DFT results

[DFT-PBE] In (111) (space group Im-3m), t_film = 6.4 Å (remark: doubtful: it includes the strain energy of another functional's geometry): surface energy = 0.33 J/m2 [expt.: In (I4/mmm): mean surface energy = 0.63 J/m² (generally measured just below melting point)]